Simulation summary

DFT (LDA) run on Ag₃Sn₄ (C2/m, No. 12), (001) surface, 5.5 Å slab finished: WF = 4.48 eV
DFT (LDA) run on UMn₄P₂ (P4₂/mnm, No. 136), (001) surface, 5.4 Å slab (remark: doubtful) finished: WF = 4.09 eV